{"formula": "Zn3FeZr2", "sg": "P6_3/mmc", "xc": "SOGGA11", "magnetization M [μB per atom]": 0.19}
{"formula": "Fe5Co2Ni", "sg": "I4/mmm", "xc": "PBEsol", "magnetization M [μB per atom]": 2.16}
{"formula": "Pt3Co4Nb2", "sg": "P-3m1", "xc": "PBEsol", "magnetization M [μB per atom]": 0.43}
{"formula": "NiCoFe5Mn", "sg": "Immm", "case": "biaxially strained by +3% in the (001) plane", "xc": "PBEsol", "magnetization M [μB per atom]": 2.06}